According to spline MEAM (force field), elemental silicon-XII (-1% biaxial strain in the (0001) plane) (remark: doubtful: this method may have relaxed the cell to another structure than the given one) has a minimum optical phonon frequency ω_min at the Γ point (imaginary modes negative) of 264.0 cm⁻¹. According to rigid-ion Morse (force field), SnO2 (tin(IV) oxide) [P4_2/nmc] has a minimum optical phonon frequency ω_min at the Γ point (imaginary modes negative) of 76.70 cm⁻¹. According to MACE-MPA-0+D3(BJ) (machine-learned potential), ordered Ga0.5Al0.5P0.25Sb0.75 [Pm] has a minimum optical phonon frequency ω_min at the Γ point (imaginary modes negative) of 52.34 cm⁻¹. At the GGA-PBEsol level, Br1 Cs1 Ge1 I2 [P4/mmm] shows a minimum optical phonon frequency ω_min at the Γ point (imaginary modes negative) of -74.51 cm⁻¹. At the SevenNet-l3i5 (machine-learned potential) level, ordered Ti0.5Hf0.5GeSi [C2] shows a minimum optical phonon frequency ω_min at the Γ point (imaginary modes negative) of 99.24 cm⁻¹. At the PET-OMat-S (machine-learned potential) level, ordered HgSe0.75S0.25 [P-43m] (on the lattice of Cd4Se3S) shows a minimum optical phonon frequency ω_min at the Γ point (imaginary modes negative) of 18.15 cm⁻¹. According to r²SCAN, GeSi7 [Amm2] has a minimum optical phonon frequency ω_min at the Γ point (imaginary modes negative) of 91.91 cm⁻¹. According to SevenNet-0 (machine-learned potential), V3 W1 [Fm-3m] has a minimum optical phonon frequency ω_min at the Γ point (imaginary modes negative) of 130.3 cm⁻¹. According to GGA-PBEsol, orthorhombic indium(II) sulfide has a minimum optical phonon frequency ω_min at the Γ point (imaginary modes negative) of 42.06 cm⁻¹, an average high-frequency dielectric constant of 10.40 and a long-wavelength refractive index n∞ averaged over polarisation directions of 3.224. At the GFN1-xTB (tight binding) level, ordered PbS0.25Se0.375Te0.375 [Pmm2] shows a minimum optical phonon frequency ω_min at the Γ point (imaginary modes negative) of -80.18 cm⁻¹. According to PET-OMAD-S (machine-learned potential), Ge1 P4 Sn2 [P2_1/m] has a minimum optical phonon frequency ω_min at the Γ point (imaginary modes negative) of -105.9 cm⁻¹. At the PET-OMAD-S (machine-learned potential) level, ordered K0.25Li0.75H2N [I-4] shows a minimum optical phonon frequency ω_min at the Γ point (imaginary modes negative) of 91.45 cm⁻¹. At the LDA level, WC-type MoN [P-6m2] shows a minimum optical phonon frequency ω_min at the Γ point (imaginary modes negative) of 520.0 cm⁻¹. At the MACE-MPA-0 (machine-learned potential) level, ordered K0.5Na0.5GaTe2 [I422] shows a minimum optical phonon frequency ω_min at the Γ point (imaginary modes negative) of 29.10 cm⁻¹. According to GGA-PBE, cubic tungstic oxide (-3% uniaxial strain along [110]) has a minimum optical phonon frequency ω_min at the Γ point (imaginary modes negative) of -301.6 cm⁻¹. According to GGA-PBE, Ga1 In1 N1 Sb1 [P222_1] has a minimum optical phonon frequency ω_min at the Γ point (imaginary modes negative) of -49.09 cm⁻¹. According to Stillinger-Weber (force field), a sheet of WSeTe (+3% biaxial strain in its plane) has a minimum optical phonon frequency ω_min at the Γ point (imaginary modes negative) of 130.0 cm⁻¹. At the GGA-PBEsol level, Al3 As2 P1 [P3m1] shows a minimum optical phonon frequency ω_min at the Γ point (imaginary modes negative) of 65.40 cm⁻¹, an average high-frequency dielectric constant of 9.108, a long-wavelength refractive index n∞ averaged over polarisation directions of 3.018 and an optical birefringence (extraordinary minus ordinary) of -0.002. At the PET-OMat-S (machine-learned potential) level, Ni3 O6 S1 [R3] shows a minimum optical phonon frequency ω_min at the Γ point (imaginary modes negative) of 154.2 cm⁻¹. According to LDA, Ag1 La1 O2 [R-3m] (+2% uniaxial strain along [0001], other dimensions held) has a minimum optical phonon frequency ω_min at the Γ point (imaginary modes negative) of 87.22 cm⁻¹. According to PET-OMat-S (machine-learned potential), PtCo3Ge4 [Pm] has a minimum optical phonon frequency ω_min at the Γ point (imaginary modes negative) of 87.37 cm⁻¹. At the GGA-PBE level, Ag2 Ba1 Se2 [I4/mmm] (-1% biaxial strain in the (001) plane) shows a minimum optical phonon frequency ω_min at the Γ point (imaginary modes negative) of 44.17 cm⁻¹. At the GGA-PBEsol level, ordered Mg0.5Zn0.5 [Fd-3m] shows a minimum optical phonon frequency ω_min at the Γ point (imaginary modes negative) of 103.0 cm⁻¹. At the PET-OMat-S (machine-learned potential) level, As1 I1 In1 Tl1 [Fmmm] shows a minimum optical phonon frequency ω_min at the Γ point (imaginary modes negative) of -26.89 cm⁻¹. At the PET-MAD-S 1.6+D3(BJ) (machine-learned potential) level, ordered Ta0.5Nb0.5N [Imm2] shows a minimum optical phonon frequency ω_min at the Γ point (imaginary modes negative) of 189.2 cm⁻¹. According to GGA-PBE, anatase titanium(IV) oxide (-2% uniaxial strain along [110]) has a minimum optical phonon frequency ω_min at the Γ point (imaginary modes negative) of 125.4 cm⁻¹. According to MACE-MPA-0 (machine-learned potential), ordered Na0.5Li0.5CuSe [P4mm] (+1.5% uniaxial strain along [001]) has a minimum optical phonon frequency ω_min at the Γ point (imaginary modes negative) of 67.21 cm⁻¹. According to GGA-PBEsol, ordered Ta0.5Nb0.5Sb [Cm] has a minimum optical phonon frequency ω_min at the Γ point (imaginary modes negative) of 77.38 cm⁻¹. According to EAM (force field), Co1 Fe1 Ni1 [P3m1] has a minimum optical phonon frequency ω_min at the Γ point (imaginary modes negative) of 101.7 cm⁻¹. According to MACE-MPA-0 (machine-learned potential), cubic antiperovskite Ca3GeO has a minimum optical phonon frequency ω_min at the Γ point (imaginary modes negative) of 104.8 cm⁻¹. At the PET-MAD-S 1.6 (machine-learned potential) level, TaSbO5 [Pm] shows a minimum optical phonon frequency ω_min at the Γ point (imaginary modes negative) of 59.78 cm⁻¹. According to PET-MAD-S 1.6+D3(BJ) (machine-learned potential), Cd3S2Se [P3m1] has a minimum optical phonon frequency ω_min at the Γ point (imaginary modes negative) of 31.15 cm⁻¹.